DFT results

With harmonic transition-state theory on rev-vdW-DF2, we obtain for the reaction RuH(PF3)2* → RuH(PF3)* + PF3* on Al-terminated RuAl(100) (remark: this method missed its lab check on barriers; only an estimate, as no saddle converged) a log10 of the forward rate coefficient in s⁻¹ at 200 °C of -6.9, a log10 of the forward rate coefficient in s⁻¹ at 300 °C of -3.2 and a log10 of the forward rate coefficient in s⁻¹ at 400 °C of -0.6.
Calculations on the reaction Si-O + H2 → Si-H + H-O of one molecule with one Si-O bond in porous OSG low-k dielectric (SiCOH) with Si:CH3 = 3:2 (represented by Si27C18O45H54) (single site chosen for a low-energy transition state: bond length 1.62 Å, Si under attack with 3 O and 1 C neighbors, departing O with 2 Si neighbors and a bond angle of 136°) with transition-state theory on r2SCAN+rVV10 (remark: not checked against measurements; the glass is a bond-switching model; no tunnelling or back reaction) yield a pre-exponential factor including the ZPE term at 900 °C (log10 of the value in s⁻¹) of 9.2.
Calculations on ZrI4 adsorbed on Si-terminated ZrSi2(021) (axes c < a < b) with detailed balance with unit sticking on rev-vdW-DF2 (remark: this method missed its lab check on binding energies; some starts fell apart, so it may be short-lived) yield a log10 of the desorption rate constant in s⁻¹ at 200 °C of -6.0, a log10 of the desorption rate constant in s⁻¹ at 300 °C of -2.0 and a log10 of the desorption rate constant in s⁻¹ at 400 °C of 0.9.
Calculations on SiCl2SiCl3 adsorbed on the silicon-terminated (112) face of tetragonal MoSi2 already covered with 7.3 nitrogen atoms per square nanometer (slab cell with a surface area of 1.24 nm²) with rev-vdW-DF2 (remark: the surface itself rearranges; the layer has a lower arrangement that the search missed; may include a further rebuilding of the surface) yield a shortest Si-Si bond length at the adsorbate/surface interface of 2.36 angstrom, a maximum Cl–Si bond distance in the adsorbate of 2.09 angstrom and an intra-adsorbate Si–Si bond length of 2.36 angstrom.